First-principles data

gaseous CrO3, name: chromium trioxide by ωB97M-V without VV10//ωB97X-D3(BJ) -> permanent dipole moment (PDM) 2.35 D
P + Pt system (two neutral atoms in free space), lowest electronic state found, positive when Pt carries the partial positive charge by scalar-relativistic r²SCAN -> electric dipole moment μ(r = 0.6 Å) 1.23 D, electric dipole moment μ(r = 0.7 Å) 2.48 D, electric dipole moment μ(r = 0.8 Å) 2.91 D, electric dipole moment μ(r = 0.9 Å) -0.42 D, electric dipole moment μ(r = 1 Å) -0.16 D, electric dipole moment μ(r = 1.1 Å) 0.08 D
K + V system (two neutral atoms in free space), lowest electronic state found, positive when V carries the partial positive charge by scalar-relativistic r²SCAN -> electric dipole moment μ(r = 1.8 Å) -3.43 D, electric dipole moment μ(r = 2 Å) -5.59 D, electric dipole moment μ(r = 2.2 Å) -5.39 D, electric dipole moment μ(r = 2.4 Å) -4.99 D, electric dipole moment μ(r = 2.6 Å) -5.09 D
gaseous Ni(CO)2(CNMe), name: dicarbonyl(methyl isocyanide)nickel by ωB97M-V without VV10//ωB97X-D3(BJ) -> permanent dipole moment (PDM) 5.79 D
N + Si system (two neutral atoms in free space), lowest electronic state found, positive when Si carries the partial positive charge by scalar-relativistic r²SCAN -> electric dipole moment μ(r = 0.9 Å) 0.73 D, electric dipole moment μ(r = 1 Å) 0.93 D, electric dipole moment μ(r = 1.1 Å) 1.24 D, electric dipole moment μ(r = 1.2 Å) 1.60 D, electric dipole moment μ(r = 1.3 Å) 1.95 D, electric dipole moment μ(r = 1.4 Å) 2.26 D
gaseous TaCl4(OiPr), name: tetrachloro(isopropoxo)tantalum by ωB97M-V without VV10//ωB97X-D3(BJ) -> permanent dipole moment (PDM) 4.18 D
gaseous TiF2(OH), name: difluoro(hydroxo)titanium by ωB97M-V without VV10//ωB97X-D3(BJ) -> permanent dipole moment (PDM) 2.50 D
gaseous cyclo[C(CH2CH3)(SiCl3)CHCHCHCH] by PBE0-D3(BJ) -> static dipole moment 2.19 D, energy of the highest occupied molecular orbital (HOMO) -6.83 eV, computed E_LUMO − E_HOMO 5.60 eV, zero-point energy, E_ZPE 383.7 kJ/mol, S° at 298 K 464 J/(mol K)
gaseous WF3 by PBE0-D3(BJ) -> dipole moment of the molecule, μ 0.00 D, HOMO eigenvalue -6.55 eV, computed ΔE_HOMO-LUMO 3.79 eV, E_ZPVE 15.3 kJ/mol, standard molar entropy S°_m(298 K) 318 J/(mol K), harmonic frequency of the mode with the highest IR intensity 692 1/cm
gaseous MnBr, name: manganese monobromide by ωB97M-V without VV10//ωB97X-D3(BJ) -> permanent dipole moment (PDM) 2.95 D
gaseous Te(SiH3)Cl by PBE0-D3(BJ) -> dipole moment of the molecule, μ 2.00 D, HOMO eigenvalue -6.59 eV, computed ΔE_HOMO-LUMO 3.99 eV, E_ZPVE 68.2 kJ/mol, standard molar entropy S°_m(298 K) 332 J/(mol K), harmonic frequency of the mode with the highest IR intensity 863 1/cm
gaseous W(iBu)Cl5 by PBE0-D3(BJ) -> dipole moment of the molecule, μ 4.58 D, HOMO eigenvalue -7.64 eV, computed ΔE_HOMO-LUMO 3.24 eV, E_ZPVE 337.5 kJ/mol, standard molar entropy S°_m(298 K) 510 J/(mol K), harmonic frequency of the mode with the highest IR intensity 376 1/cm
gaseous InH(NEt2), name: (diethylamido)hydridoindium by ωB97M-V without VV10//ωB97X-D3(BJ) -> permanent dipole moment (PDM) 0.83 D
gaseous MgH(NEtMe), name: (ethylmethylamido)hydridomagnesium by ωB97M-V without VV10//ωB97X-D3(BJ) -> permanent dipole moment (PDM) 0.99 D
gaseous SeH(NHMe), name: hydrido(methylamido)selenium by ωB97M-V without VV10//ωB97X-D3(BJ) -> permanent dipole moment (PDM) 1.63 D
gaseous InMe3(OH2) by PBE0-D3(BJ) -> dipole moment of the molecule, μ 2.84 D, HOMO eigenvalue -6.64 eV, computed ΔE_HOMO-LUMO 5.78 eV, E_ZPVE 340.1 kJ/mol, standard molar entropy S°_m(298 K) 449 J/(mol K), harmonic frequency of the mode with the highest IR intensity 358 1/cm